{"formula": "amorphous indium-zinc oxide (5:1 In:Zn)", "case": "In atom (bonded to 6 O; 3.89 Å from the defect) at an O vacancy holding one H (charge -1; as H on metal; the missing O was bonded to 3 In; nearest metals In at 1.8 Å, In at 2.1 Å, In at 2.4 Å, In at 3.4 Å and In at 3.6 Å)", "xc": "DFT (r2SCAN)", "remark": "such values missed their lab check, which had only other elements; a learned potential made the glass; it may ionize in a larger cell; metals trap two of the electrons, and in HSE06 such forms are almost never as stable as charge +1; the sign means little, as η is near 1", "C_Q(¹¹⁵In) [MHz]": 137, "η_Q": 0.91}
{"formula": "InGaZnO4 in the amorphous phase", "case": "In atom (bonded to 5 O and 1 H; to 6 O without the defect; 2.08 Å from the defect) at an O vacancy with one H 3.5 Å away (charge -1; as H on metal; the missing O was bonded to 3 In and 1 Zn; the metals nearest to the vacant site are Zn at 1.5 Å, Zn at 1.7 Å, Zn at 1.8 Å, Zn at 2.4 Å and Zn at 3.2 Å)", "xc": "HSE06 on r2SCAN geometries", "remark": "such values missed their lab check, which had only other elements; a learned potential made the glass; metals trap two of the electrons, and in HSE06 such forms are almost never as stable as charge +1; includes a lasting rearrangement of the glass", "C_Q(¹¹⁵In) [MHz]": 154}
{"formula": "amorphous indium-gallium oxide (2:1 In:Ga)", "case": "In atom (bonded to 5 O at 2.03 to 2.13 Å), sample 5, generated by quenching, no defect introduced", "xc": "r2SCAN with semicore states", "remark": "such values missed their lab check, which had only other elements; a learned potential made the glass", "C_Q(¹¹⁵In) [MHz]": 155}
{"formula": "amorphous indium gallium zinc oxide with an atomic ratio of In:Ga:Zn = 4:1:1", "case": "In atom (bonded to 5 O; to 6 O without the defect; 2.76 Å from the defect) at an O vacancy holding one H (charge +1; as H on metal; the missing O was bonded to 4 In; nearest metals In at 2.1 Å, In at 2.2 Å, In at 2.3 Å, In at 2.8 Å and In at 3.8 Å)", "xc": "LAK on r2SCAN geometries", "remark": "such values missed their lab check, which had only other elements; a learned potential made the glass", "C_Q(¹¹⁵In) [MHz]": -188}
{"formula": "amorphous indium-zinc oxide (2:1 In:Zn)", "case": "In atom (bonded to 6 O; 3.90 Å from the defect) at interstitial H (charge -1; as H on metal; nearest metals In at 1.8 Å, In at 2.1 Å, In at 2.4 Å, Zn at 3.0 Å and Zn at 3.1 Å)", "xc": "DFT (r2SCAN)", "remark": "such values missed their lab check, which had only other elements; a learned potential made the glass; usually not the lowest form at this charge; the sign means little, as η is near 1", "C_Q(¹¹⁵In) [MHz]": -188, "η_Q": 0.99}
{"formula": "amorphous indium-gallium oxide (3:1 In:Ga)", "case": "In atom (bonded to 5 O; 3.93 Å from the defect) at an O vacancy holding one H (charge -1; as H on metal; the missing O was bonded to 3 In and 1 Ga; nearest metals Ga at 1.7 Å, In at 1.9 Å, In at 2.4 Å, In at 2.5 Å and In at 3.6 Å)", "xc": "DFT (r2SCAN)", "remark": "such values missed their lab check, which had only other elements; a learned potential made the glass; it may ionize in a larger cell; metals trap two of the electrons, and in HSE06 such forms are almost never as stable as charge +1", "C_Q(¹¹⁵In) [MHz]": 335, "η_Q": 0.56}
{"formula": "In2O3 in the amorphous phase", "case": "In atom (bonded to 5 O; 2.80 Å from the defect) at interstitial H (charge -1; as a hydroxyl; nearest metals In at 2.3 Å, In at 2.7 Å, In at 2.7 Å, In at 2.8 Å and In at 3.1 Å)", "xc": "HSE06 on r2SCAN geometries", "remark": "such values missed their lab check, which had only other elements; a learned potential made the glass; it may ionize in a larger cell; metals trap two of the electrons, and in HSE06 such forms are almost never as stable as charge +1; includes a lasting rearrangement of the glass", "C_Q(¹¹⁵In) [MHz]": 174}